Relaxed structures from a DFT study of Cu(iPr-amd) adsorbed on Al-terminated θ-CuAl2(001) precovered with 0.5 iPr-amd per nm²

They can include metastable forms and reference structures, such as a clean host or a free molecule. Learned potentials proposed many of the starting structures, and made any amorphous part.

A slab (Al80C16Cu31H34N4), relaxed in rev-vdW-DF2 with the first 60 atoms held:
165
Lattice="13.5152 0 0 0 13.5152 0 0 0 25" pbc="T T F"
Al 2.275 0.068 6
Al 5.474 0.428 6
Al 13.447 2.275 6
Al 3.131 2.635 6
Al 7.681 2.771 6
Al 10.88 3.131 6
Al 5.338 4.978 6
Al 8.537 5.338 6
Al 13.087 5.474 6
Al 2.771 5.834 6
Al 10.744 7.681 6
Al 0.428 8.041 6
Al 4.978 8.177 6
Al 8.177 8.537 6
Al 2.635 10.384 6
Al 5.834 10.744 6
Al 10.384 10.88 6
Al 0.068 11.24 6
Al 8.041 13.087 6
Al 11.24 13.447 6
Cu 0 0 7.218
Cu 9.461 1.352 7.218
Cu 5.406 2.703 7.218
Cu 1.352 4.055 7.218
Cu 10.812 5.406 7.218
Cu 6.758 6.758 7.218
Cu 2.703 8.109 7.218
Cu 12.164 9.461 7.218
Cu 8.109 10.812 7.218
Cu 4.055 12.164 7.218
Al 3.987 0.924 8.435
Al 7.186 1.284 8.435
Al 11.736 1.419 8.435
Al 1.419 1.779 8.435
Al 9.393 3.627 8.435
Al 12.591 3.987 8.435
Al 3.627 4.122 8.435
Al 6.826 4.482 8.435
Al 1.284 6.33 8.435
Al 4.482 6.69 8.435
Al 9.033 6.826 8.435
Al 12.232 7.186 8.435
Al 6.69 9.033 8.435
Al 9.889 9.393 8.435
Al 0.924 9.529 8.435
Al 4.122 9.889 8.435
Al 12.096 11.736 8.435
Al 1.779 12.096 8.435
Al 6.33 12.232 8.435
Al 9.529 12.591 8.435
Cu 0 0 9.653
Cu 9.461 1.352 9.653
Cu 5.406 2.703 9.653
Cu 1.352 4.055 9.653
Cu 10.812 5.406 9.653
Cu 6.758 6.758 9.653
Cu 2.703 8.109 9.653
Cu 12.164 9.461 9.653
Cu 8.109 10.812 9.653
Cu 4.055 12.164 9.653
Al 13.106 5.55 10.747
Al 2.253 0.08 10.829
Al 3.12 2.611 10.781
Al 7.696 2.776 10.786
Al 8.538 5.296 10.778
Al 2.808 5.821 10.794
Al 10.716 7.668 10.809
Al 4.982 8.187 10.825
Al 8.182 8.533 10.822
Al 2.609 10.382 10.778
Al 5.831 10.745 10.817
Al 10.391 10.94 10.805
Al 0.091 11.234 10.768
Al 7.987 13.107 10.79
Al 5.435 0.449 10.873
Al 13.425 2.252 10.889
Al 10.9 3.109 10.885
Al 5.351 4.954 10.868
Al 0.463 8.087 10.877
Al 11.273 13.494 10.857
Cu 12.179 9.456 12.042
Cu 9.487 1.333 12.083
Cu 1.362 4.009 12.105
Cu 10.788 5.384 12.127
Cu 6.751 6.711 12.14
Cu 8.101 10.829 12.129
Cu 4.016 12.213 12.149
Cu 13.511 13.481 12.108
Cu 5.406 2.701 12.157
Cu 2.675 8.141 12.171
Al 12.622 4.051 12.965
Al 7.157 4.351 13.038
Al 1.251 6.299 13.048
Al 4.207 9.917 13.019
Al 1.689 11.812 13
Al 9.599 12.576 13.039
Al 3.651 1.043 13.059
Al 7.216 1.282 13.088
Al 3.608 4.107 13.122
Al 4.44 6.593 13.058
Al 9.012 6.783 13.108
Al 12.26 7.152 13.102
Al 6.664 9.019 13.104
Al 9.801 9.309 13.082
Al 6.334 12.321 13.092
Al 12.133 11.709 13.154
Al 1.099 1.827 13.394
Al 9.689 3.441 13.4
Al 11.651 1.091 13.576
Al 0.922 9.289 13.697
Cu 11.984 9.428 14.352
N 13.188 1.879 14.801
N 10.877 2.622 14.799
C 12.311 3.112 14.778
H 3.111 8.976 15.011
H 0.823 12.924 15.499
H 8.626 1.102 15.563
N 1.172 9.009 15.636
H 0.159 4.533 15.687
H 11.978 5.047 15.692
C 12.641 4.176 15.824
H 2.625 6.743 15.933
H 9.87 10.211 15.937
H 12.601 12.898 15.879
H 10.116 0.225 15.985
H 2.206 1.501 16.032
H 8.5 3.652 15.997
C 2.607 8.916 15.998
H 10.244 7.643 16.148
C 9.491 1.095 16.247
C 0.037 1.339 16.161
C 10.279 2.4 16.168
N 12.445 9.255 16.199
C 0.056 13.327 16.182
H 2.828 11.055 16.281
H 9.946 4.535 16.539
H 4.156 7.477 16.459
C 3.06 7.553 16.54
H 1.42 2.98 16.631
C 9.41 3.579 16.616
C 0.194 9.043 16.565
C 1.381 1.883 16.657
C 3.147 10.123 16.773
H 4.249 10.098 16.765
H 12.778 1.661 16.873
H 11.108 2.317 16.885
H 12.54 3.832 16.869
C 10.343 10.322 16.927
H 10.837 11.305 16.957
C 10.676 7.823 17.146
C 11.35 9.2 17.183
H 0.288 12.965 17.197
H 9.106 0.945 17.268
H 11.403 7.021 17.352
H 2.795 7.372 17.591
H 1.565 1.557 17.693
H 9.095 3.444 17.663
H 9.549 10.302 17.689
H 2.821 10.16 17.822
H 9.867 7.761 17.891
C 0.499 8.842 18.035
H 1.549 8.638 18.221
H 11.749 9.36 18.196
H 13.431 7.999 18.434
H 0.222 9.738 18.611

A slab (Al80C16Cu31H34N4), relaxed in rev-vdW-DF2 with the first 60 atoms held:
165
Lattice="13.5152 0 0 0 13.5152 0 0 0 25" pbc="T T F"
Al 2.275 0.068 6
Al 5.474 0.428 6
Al 13.447 2.275 6
Al 3.131 2.635 6
Al 7.681 2.771 6
Al 10.88 3.131 6
Al 5.338 4.978 6
Al 8.537 5.338 6
Al 13.087 5.474 6
Al 2.771 5.834 6
Al 10.744 7.681 6
Al 0.428 8.041 6
Al 4.978 8.177 6
Al 8.177 8.537 6
Al 2.635 10.384 6
Al 5.834 10.744 6
Al 10.384 10.88 6
Al 0.068 11.24 6
Al 8.041 13.087 6
Al 11.24 13.447 6
Cu 0 0 7.218
Cu 9.461 1.352 7.218
Cu 5.406 2.703 7.218
Cu 1.352 4.055 7.218
Cu 10.812 5.406 7.218
Cu 6.758 6.758 7.218
Cu 2.703 8.109 7.218
Cu 12.164 9.461 7.218
Cu 8.109 10.812 7.218
Cu 4.055 12.164 7.218
Al 3.987 0.924 8.435
Al 7.186 1.284 8.435
Al 11.736 1.419 8.435
Al 1.419 1.779 8.435
Al 9.393 3.627 8.435
Al 12.591 3.987 8.435
Al 3.627 4.122 8.435
Al 6.826 4.482 8.435
Al 1.284 6.33 8.435
Al 4.482 6.69 8.435
Al 9.033 6.826 8.435
Al 12.232 7.186 8.435
Al 6.69 9.033 8.435
Al 9.889 9.393 8.435
Al 0.924 9.529 8.435
Al 4.122 9.889 8.435
Al 12.096 11.736 8.435
Al 1.779 12.096 8.435
Al 6.33 12.232 8.435
Al 9.529 12.591 8.435
Cu 0 0 9.653
Cu 9.461 1.352 9.653
Cu 5.406 2.703 9.653
Cu 1.352 4.055 9.653
Cu 10.812 5.406 9.653
Cu 6.758 6.758 9.653
Cu 2.703 8.109 9.653
Cu 12.164 9.461 9.653
Cu 8.109 10.812 9.653
Cu 4.055 12.164 9.653
Al 13.106 5.552 10.744
Al 2.253 0.08 10.831
Al 3.12 2.61 10.78
Al 7.697 2.776 10.786
Al 8.539 5.298 10.779
Al 2.811 5.819 10.793
Al 10.716 7.669 10.808
Al 4.981 8.188 10.827
Al 8.182 8.534 10.823
Al 2.61 10.381 10.776
Al 5.829 10.745 10.819
Al 10.391 10.941 10.805
Al 0.091 11.235 10.768
Al 7.987 13.107 10.79
Al 5.436 0.448 10.873
Al 13.426 2.252 10.89
Al 10.901 3.11 10.884
Al 5.354 4.953 10.868
Al 0.463 8.088 10.876
Al 11.274 13.495 10.857
Cu 12.18 9.458 12.041
Cu 9.489 1.335 12.083
Cu 1.363 4.01 12.104
Cu 10.788 5.385 12.125
Cu 6.753 6.713 12.14
Cu 8.101 10.828 12.13
Cu 4.016 12.214 12.149
Cu 13.514 13.482 12.11
Cu 5.408 2.7 12.156
Cu 2.676 8.137 12.17
Al 12.623 4.055 12.964
Al 7.157 4.352 13.038
Al 1.243 6.3 13.04
Al 4.196 9.92 13.026
Al 1.688 11.803 13.002
Al 9.596 12.579 13.039
Al 3.652 1.044 13.06
Al 7.218 1.282 13.088
Al 3.608 4.101 13.122
Al 4.443 6.585 13.056
Al 9.015 6.785 13.109
Al 12.254 7.155 13.104
Al 6.655 9.022 13.102
Al 9.804 9.311 13.085
Al 6.334 12.321 13.092
Al 12.128 11.713 13.15
Al 1.101 1.832 13.394
Al 9.69 3.443 13.399
Al 11.654 1.095 13.577
Al 0.93 9.276 13.703
Cu 11.993 9.435 14.352
N 13.192 1.888 14.802
N 10.879 2.627 14.799
C 12.312 3.12 14.778
H 3.096 8.733 15.004
H 0.879 12.955 15.499
H 8.633 1.103 15.565
N 1.173 8.964 15.638
H 0.153 4.549 15.685
H 11.97 5.053 15.691
C 12.637 4.186 15.823
H 9.911 10.318 15.92
H 12.653 12.892 15.856
H 10.125 0.232 15.989
H 2.21 1.554 16.039
H 8.498 3.653 15.994
H 2.42 6.581 15.973
C 2.597 8.746 15.995
C 9.497 1.1 16.25
C 0.045 1.35 16.161
C 10.281 2.406 16.168
H 10.208 7.746 16.191
N 12.456 9.289 16.2
H 3.017 10.863 16.226
C 0.095 13.339 16.174
H 9.942 4.542 16.535
H 4.003 7.184 16.508
H 1.396 3.014 16.65
C 9.408 3.584 16.613
C 2.918 7.361 16.571
C 0.199 9.049 16.568
C 1.377 1.916 16.665
H 4.349 9.79 16.719
C 3.255 9.916 16.737
H 12.776 1.653 16.871
H 11.11 2.329 16.886
H 12.54 3.842 16.869
C 10.388 10.436 16.908
H 10.908 11.406 16.918
C 10.649 7.935 17.184
C 11.363 9.292 17.187
H 0.322 12.977 17.189
H 9.113 0.95 17.271
H 11.354 7.118 17.404
H 2.622 7.225 17.621
H 1.565 1.584 17.699
H 9.093 3.45 17.66
H 9.594 10.455 17.67
H 2.945 10.009 17.787
H 9.842 7.913 17.933
C 0.502 8.883 18.043
H 1.55 8.671 18.236
H 11.769 9.464 18.196
H 13.422 8.061 18.468
H 0.239 9.801 18.59

A slab (Al80C16Cu31H34N4), relaxed in rev-vdW-DF2 with the first 60 atoms held:
165
Lattice="13.5152 0 0 0 13.5152 0 0 0 25" pbc="T T F"
Al 2.275 0.068 6
Al 5.474 0.428 6
Al 13.447 2.275 6
Al 3.131 2.635 6
Al 7.681 2.771 6
Al 10.88 3.131 6
Al 5.338 4.978 6
Al 8.537 5.338 6
Al 13.087 5.474 6
Al 2.771 5.834 6
Al 10.744 7.681 6
Al 0.428 8.041 6
Al 4.978 8.177 6
Al 8.177 8.537 6
Al 2.635 10.384 6
Al 5.834 10.744 6
Al 10.384 10.88 6
Al 0.068 11.24 6
Al 8.041 13.087 6
Al 11.24 13.447 6
Cu 0 0 7.218
Cu 9.461 1.352 7.218
Cu 5.406 2.703 7.218
Cu 1.352 4.055 7.218
Cu 10.812 5.406 7.218
Cu 6.758 6.758 7.218
Cu 2.703 8.109 7.218
Cu 12.164 9.461 7.218
Cu 8.109 10.812 7.218
Cu 4.055 12.164 7.218
Al 3.987 0.924 8.435
Al 7.186 1.284 8.435
Al 11.736 1.419 8.435
Al 1.419 1.779 8.435
Al 9.393 3.627 8.435
Al 12.591 3.987 8.435
Al 3.627 4.122 8.435
Al 6.826 4.482 8.435
Al 1.284 6.33 8.435
Al 4.482 6.69 8.435
Al 9.033 6.826 8.435
Al 12.232 7.186 8.435
Al 6.69 9.033 8.435
Al 9.889 9.393 8.435
Al 0.924 9.529 8.435
Al 4.122 9.889 8.435
Al 12.096 11.736 8.435
Al 1.779 12.096 8.435
Al 6.33 12.232 8.435
Al 9.529 12.591 8.435
Cu 0 0 9.653
Cu 9.461 1.352 9.653
Cu 5.406 2.703 9.653
Cu 1.352 4.055 9.653
Cu 10.812 5.406 9.653
Cu 6.758 6.758 9.653
Cu 2.703 8.109 9.653
Cu 12.164 9.461 9.653
Cu 8.109 10.812 9.653
Cu 4.055 12.164 9.653
Al 8.544 5.293 10.741
Al 5.48 0.426 10.808
Al 13.374 2.281 10.783
Al 3.135 2.605 10.794
Al 7.71 2.767 10.754
Al 13.074 5.502 10.824
Al 2.793 5.836 10.803
Al 10.73 7.664 10.801
Al 4.98 8.177 10.812
Al 8.188 8.529 10.8
Al 2.594 10.378 10.78
Al 5.825 10.719 10.796
Al 10.39 10.922 10.782
Al 0.082 11.238 10.767
Al 8.018 13.096 10.81
Al 11.255 13.457 10.846
Al 2.265 0.066 10.851
Al 10.846 3.119 10.856
Al 5.337 4.968 10.854
Al 0.443 8.052 10.856
Cu 12.185 9.438 12.037
Cu 9.489 1.326 12.141
Cu 5.441 2.724 12.126
Cu 1.35 4.061 12.102
Cu 6.759 6.69 12.134
Cu 8.077 10.816 12.112
Cu 4.015 12.167 12.13
Cu 13.498 0.007 12.15
Cu 10.769 5.343 12.178
Cu 2.652 8.148 12.169
Al 7.248 4.325 12.939
Al 1.497 1.782 13.018
Al 12.573 3.837 12.992
Al 9.038 6.863 13.029
Al 4.23 9.876 12.997
Al 1.671 11.804 12.995
Al 3.983 0.952 13.1
Al 7.188 1.238 13.056
Al 3.629 4.141 13.091
Al 1.216 6.326 13.068
Al 4.445 6.636 13.068
Al 12.208 7.148 13.14
Al 6.689 8.983 13.105
Al 9.808 9.372 13.071
Al 12.108 11.694 13.108
Al 6.307 12.28 13.079
Al 9.586 12.532 13.054
Al 11.693 1.286 13.341
Al 9.721 3.348 13.593
Al 0.878 9.295 13.678
Cu 11.949 9.43 14.353
H 0.08 0.665 14.947
H 3.064 8.98 14.986
N 11.696 1.326 15.288
H 8.328 5.286 15.344
N 9.939 2.88 15.527
H 7.106 3 15.534
N 1.137 9.122 15.632
C 12.98 0.812 15.857
H 9.714 10.014 15.903
H 12.383 12.231 15.865
C 10.811 1.992 16.047
H 2.534 6.836 16.04
C 2.573 9.007 15.982
H 2.874 11.152 16.116
H 0.22 2.827 16.184
H 9.907 5.478 16.156
N 12.414 9.404 16.205
C 8.903 5.04 16.25
H 10.369 7.639 16.414
C 7.623 2.858 16.497
C 8.997 3.533 16.486
C 12.95 12.934 16.493
H 4.077 7.56 16.551
C 2.982 7.667 16.608
C 0.171 9.229 16.567
H 4.272 10.179 16.628
H 0.467 12.553 16.558
C 0.233 1.847 16.687
H 7.709 1.775 16.675
C 3.173 10.244 16.663
H 10.548 11.367 16.703
H 1.283 1.528 16.773
C 10.199 10.335 16.84
H 8.394 5.514 17.103
C 11.34 9.389 17.215
H 6.991 3.294 17.286
C 10.805 7.962 17.372
C 10.777 1.7 17.536
H 9.418 3.435 17.493
H 12.525 12.907 17.509
H 11.606 7.254 17.634
H 9.435 10.327 17.634
H 13.355 1.971 17.705
H 2.692 7.554 17.662
H 2.878 10.363 17.715
H 11.43 0.864 17.78
H 9.758 1.421 17.841
C 0.499 9.174 18.046
H 11.084 2.565 18.142
H 10.023 7.912 18.145
H 1.55 8.976 18.236
H 11.735 9.734 18.184
H 13.428 8.389 18.543
H 0.244 10.132 18.526

A slab (Al80C16Cu31H34N4), relaxed in rev-vdW-DF2 with the first 60 atoms held:
165
Lattice="13.5152 0 0 0 13.5152 0 0 0 25" pbc="T T F"
Al 2.275 0.068 6
Al 5.474 0.428 6
Al 13.447 2.275 6
Al 3.131 2.635 6
Al 7.681 2.771 6
Al 10.88 3.131 6
Al 5.338 4.978 6
Al 8.537 5.338 6
Al 13.087 5.474 6
Al 2.771 5.834 6
Al 10.744 7.681 6
Al 0.428 8.041 6
Al 4.978 8.177 6
Al 8.177 8.537 6
Al 2.635 10.384 6
Al 5.834 10.744 6
Al 10.384 10.88 6
Al 0.068 11.24 6
Al 8.041 13.087 6
Al 11.24 13.447 6
Cu 0 0 7.218
Cu 9.461 1.352 7.218
Cu 5.406 2.703 7.218
Cu 1.352 4.055 7.218
Cu 10.812 5.406 7.218
Cu 6.758 6.758 7.218
Cu 2.703 8.109 7.218
Cu 12.164 9.461 7.218
Cu 8.109 10.812 7.218
Cu 4.055 12.164 7.218
Al 3.987 0.924 8.435
Al 7.186 1.284 8.435
Al 11.736 1.419 8.435
Al 1.419 1.779 8.435
Al 9.393 3.627 8.435
Al 12.591 3.987 8.435
Al 3.627 4.122 8.435
Al 6.826 4.482 8.435
Al 1.284 6.33 8.435
Al 4.482 6.69 8.435
Al 9.033 6.826 8.435
Al 12.232 7.186 8.435
Al 6.69 9.033 8.435
Al 9.889 9.393 8.435
Al 0.924 9.529 8.435
Al 4.122 9.889 8.435
Al 12.096 11.736 8.435
Al 1.779 12.096 8.435
Al 6.33 12.232 8.435
Al 9.529 12.591 8.435
Cu 0 0 9.653
Cu 9.461 1.352 9.653
Cu 5.406 2.703 9.653
Cu 1.352 4.055 9.653
Cu 10.812 5.406 9.653
Cu 6.758 6.758 9.653
Cu 2.703 8.109 9.653
Cu 12.164 9.461 9.653
Cu 8.109 10.812 9.653
Cu 4.055 12.164 9.653
Al 2.266 0.105 10.799
Al 5.465 0.43 10.813
Al 13.472 2.272 10.848
Al 3.118 2.642 10.844
Al 7.672 2.776 10.815
Al 10.921 3.128 10.785
Al 5.289 4.965 10.776
Al 8.52 5.307 10.797
Al 13.108 5.531 10.802
Al 2.769 5.823 10.782
Al 10.722 7.685 10.808
Al 8.177 8.536 10.808
Al 2.585 10.372 10.795
Al 5.835 10.703 10.782
Al 10.389 10.907 10.8
Al 0.078 11.254 10.787
Al 8.007 13.094 10.814
Al 11.255 13.427 10.812
Al 0.466 8.076 10.882
Al 4.962 8.152 10.865
Cu 12.196 9.468 12.042
Cu 9.435 1.344 12.121
Cu 5.35 2.716 12.14
Cu 1.354 4.033 12.123
Cu 10.8 5.446 12.121
Cu 6.691 6.732 12.132
Cu 8.114 10.834 12.116
Cu 4.017 12.148 12.107
Cu 0.029 0.041 12.165
Cu 2.687 8.124 12.185
Al 3.803 0.92 12.98
Al 11.722 1.524 13.006
Al 6.885 4.445 13.037
Al 4.341 6.33 13.014
Al 4.248 9.876 12.994
Al 1.69 11.875 13.005
Al 9.655 12.563 13.048
Al 7.13 1.22 13.066
Al 9.385 3.635 13.085
Al 12.565 4.013 13.06
Al 1.293 6.286 13.12
Al 8.976 6.842 13.071
Al 12.302 7.165 13.116
Al 6.719 9.027 13.123
Al 9.821 9.345 13.087
Al 6.305 12.244 13.084
Al 12.18 11.722 13.191
Al 1.302 1.859 13.386
Al 3.433 3.807 13.478
Al 0.935 9.347 13.665
Cu 12 9.423 14.355
H 3.128 9.483 14.979
H 5.337 3.662 15.08
H 12.952 1.302 15.162
N 1.299 2.111 15.332
N 3.368 3.189 15.347
N 1.215 9.209 15.618
H 2.951 7.199 15.906
H 5.198 1.296 15.96
C 0.092 1.572 16.015
C 2.373 2.565 16
C 4.708 3.422 15.963
C 2.646 9.338 15.973
H 9.835 10.011 15.98
H 12.658 3.519 16.148
H 10.4 7.487 16.101
N 12.482 9.254 16.199
H 2.583 11.488 16.234
H 0.875 13.065 16.154
H 4.387 5.537 16.291
H 4.398 8.133 16.364
C 3.306 8.059 16.495
C 5.388 2.191 16.573
H 6.476 2.359 16.582
C 0.245 9.158 16.555
C 3.012 10.611 16.743
C 0.278 0.247 16.764
C 12.805 2.629 16.78
C 4.788 4.675 16.839
H 4.107 10.728 16.751
H 12.805 13.299 16.916
H 11.81 2.224 17.023
C 10.312 10.136 16.967
H 10.733 11.152 17.01
H 5.843 4.884 17.077
C 10.832 7.662 17.1
C 11.4 9.083 17.183
H 11.619 6.909 17.263
C 2.499 2.3 17.483
H 2.888 1.283 17.644
H 5.081 1.982 17.606
H 3.112 7.85 17.558
H 0.754 0.35 17.748
H 13.27 2.952 17.722
H 9.532 10.041 17.738
H 4.241 4.587 17.789
H 2.664 10.613 17.786
H 10.041 7.511 17.851
H 1.53 2.363 17.981
H 3.175 3.006 17.966
C 0.583 8.983 18.022
H 1.651 8.872 18.193
H 11.792 9.238 18.2
H 0.086 8.085 18.419
H 0.23 9.845 18.609

A slab (Al80C16Cu31H34N4), relaxed in rev-vdW-DF2 with the first 60 atoms held:
165
Lattice="13.5152 0 0 0 13.5152 0 0 0 32.5" pbc="T T F"
Al 2.275 0.068 6
Al 5.474 0.428 6
Al 13.447 2.275 6
Al 3.131 2.635 6
Al 7.681 2.771 6
Al 10.88 3.131 6
Al 5.338 4.978 6
Al 8.537 5.338 6
Al 13.087 5.474 6
Al 2.771 5.834 6
Al 10.744 7.681 6
Al 0.428 8.041 6
Al 4.978 8.177 6
Al 8.177 8.537 6
Al 2.635 10.384 6
Al 5.834 10.744 6
Al 10.384 10.88 6
Al 0.068 11.24 6
Al 8.041 13.087 6
Al 11.24 13.447 6
Cu 0 0 7.218
Cu 9.461 1.352 7.218
Cu 5.406 2.703 7.218
Cu 1.352 4.055 7.218
Cu 10.812 5.406 7.218
Cu 6.758 6.758 7.218
Cu 2.703 8.109 7.218
Cu 12.164 9.461 7.218
Cu 8.109 10.812 7.218
Cu 4.055 12.164 7.218
Al 3.987 0.924 8.435
Al 7.186 1.284 8.435
Al 11.736 1.419 8.435
Al 1.419 1.779 8.435
Al 9.393 3.627 8.435
Al 12.591 3.987 8.435
Al 3.627 4.122 8.435
Al 6.826 4.482 8.435
Al 1.284 6.33 8.435
Al 4.482 6.69 8.435
Al 9.033 6.826 8.435
Al 12.232 7.186 8.435
Al 6.69 9.033 8.435
Al 9.889 9.393 8.435
Al 0.924 9.529 8.435
Al 4.122 9.889 8.435
Al 12.096 11.736 8.435
Al 1.779 12.096 8.435
Al 6.33 12.232 8.435
Al 9.529 12.591 8.435
Cu 0 0 9.653
Cu 9.461 1.352 9.653
Cu 5.406 2.703 9.653
Cu 1.352 4.055 9.653
Cu 10.812 5.406 9.653
Cu 6.758 6.758 9.653
Cu 2.703 8.109 9.653
Cu 12.164 9.461 9.653
Cu 8.109 10.812 9.653
Cu 4.055 12.164 9.653
Al 2.281 0.071 10.806
Al 5.497 0.412 10.803
Al 13.431 2.286 10.815
Al 3.113 2.615 10.812
Al 7.685 2.805 10.782
Al 10.899 3.13 10.808
Al 5.308 4.991 10.798
Al 8.533 5.357 10.846
Al 13.077 5.494 10.817
Al 2.78 5.838 10.825
Al 10.69 7.686 10.764
Al 0.422 8.023 10.808
Al 4.998 8.181 10.777
Al 5.842 10.701 10.779
Al 10.38 10.882 10.815
Al 0.106 11.232 10.801
Al 8.031 13.082 10.802
Al 11.232 13.415 10.806
Al 8.159 8.52 10.851
Al 2.654 10.375 10.859
Cu 9.468 1.326 12.114
Cu 5.374 2.679 12.115
Cu 1.346 4.07 12.134
Cu 6.771 6.744 12.12
Cu 2.717 8.119 12.133
Cu 12.178 9.469 12.107
Cu 8.09 10.75 12.141
Cu 4.08 12.112 12.142
Cu 13.513 13.513 12.118
Cu 10.751 5.426 12.157
Al 9.281 3.604 13.011
Al 9.89 9.219 12.977
Al 4.45 9.76 13.011
Al 6.377 12.291 13.036
Al 3.921 0.895 13.06
Al 7.187 1.271 13.073
Al 11.752 1.47 13.074
Al 1.454 1.771 13.081
Al 12.565 3.965 13.085
Al 3.65 4.21 13.066
Al 6.798 4.445 13.068
Al 1.196 6.375 13.073
Al 4.507 6.702 13.11
Al 12.205 7.196 13.086
Al 0.938 9.578 13.083
Al 12.046 11.753 13.073
Al 1.775 12.066 13.096
Al 9.544 12.55 13.086
Al 8.944 6.719 13.378
Al 6.961 8.827 13.449
H 9.764 5.003 15.142
H 6.727 10.607 15.11
N 8.703 6.734 15.319
N 7.469 8.716 15.332
H 4.704 1.49 15.923
C 9.39 5.6 15.997
C 8.15 7.761 15.988
C 7.048 9.995 15.98
H 9.076 10.779 15.965
H 5.914 0.197 16.118
H 7.577 4.407 16.111
H 11.246 6.715 16.239
H 4.989 9.38 16.287
C 5.122 0.759 16.636
C 8.181 10.809 16.608
C 8.445 4.652 16.743
H 7.856 11.856 16.687
C 10.659 5.958 16.782
C 5.788 9.892 16.844
H 4.322 0.052 16.911
H 11.285 5.056 16.875
H 8.214 0.835 16.952
H 8.98 3.714 16.957
H 5.439 10.908 17.091
C 8.361 7.882 17.478
H 6.454 2.172 17.569
H 8.455 10.481 17.618
H 8.075 5.048 17.699
H 9.336 8.352 17.676
H 10.462 6.328 17.795
H 5.939 9.359 17.793
C 5.663 1.463 17.887
H 4.142 3.022 17.887
H 7.589 8.49 17.949
H 9.485 0.18 18.014
C 8.547 0.747 17.997
H 8.362 6.903 17.96
H 8.755 1.765 18.361
C 4.564 2.273 18.573
N 6.21 0.505 18.829
C 7.484 0.105 18.856
H 3.752 1.602 18.896
H 9.688 12.059 19.187
H 4.955 2.787 19.461
N 7.727 12.62 19.712
H 8.432 10.054 19.964
C 9.043 12.142 20.087
Cu 5.8 12.663 20.228
H 9.854 0.577 20.653
C 8.904 10.741 20.682
H 9.886 10.336 20.966
C 9.728 13.088 21.082
H 10.72 12.71 21.373
H 8.268 10.779 21.58
H 9.111 13.182 21.989
